r²SCAN+rVV10 run on cubic Sn3P4 [P-43m] finished: calculated least direct gap = 1.10 eV
HSE06 with spin-orbit coupling where it matters, averaged at 300 K run on cubic Ac2Ge2O7 [Fd-3m], carriers: holes finished: mean hole mass in HSE06 = 0.99 mₑ